Calculated properties

## BCTa4 [No. 97]
TPSS results
remark: doubtful: it includes the strain energy of another functional's geometry
enthalpy of mixing ΔH_mix from the I4/mcm end members Ta2B and Ta2C: -2.458 meV per atom